tetragonal Au3RhTa4 (space group I4/mmm) was studied in SevenNet-0 (machine-learned potential) (remark: doubtful: it relaxed to a cell whose proportions differ from the given one's by over 8%), where its wavenumber of the lowest-lying optical phonon at the Brillouin zone centre (negative if imaginary) equals 11.91 cm^-1.
Within rSCAN, SrAgGe3 (space group I4mm) is found to have a D(E) averaged from about 0.2 eV below to about 0.2 eV above E_F of 0.245 states/eV per atom.
tetragonal NbCsNa2O4 (space group I-42m) (-1% equibiaxial strain in (001)) was studied in r2SCAN+D3(BJ), where its static relative permittivity equals 6.
Within r2SCAN+rVV10, La2FeCoO6 (space group R-3) is found to have a net magnetization of 0.5 μB per atom.